At the r²SCAN level, monoclinic magnesium rhodium boride (MgRh6B5) (No. 12) shows an ε_2^inter(0.5 eV) of 23, an ε_2^inter(0.75 eV) of 26, an ε_2^inter(1 eV) of 25, an ε_2^inter(1.25 eV) of 24, an ε_2^inter(1.5 eV) of 23 and an ε_2^inter(2 eV) of 18.
According to r²SCAN, defect pyrochlore TcPbO3 has an ε_2^inter(3 eV) of 4.9 and an ε_2^inter(5 eV) of 4.5.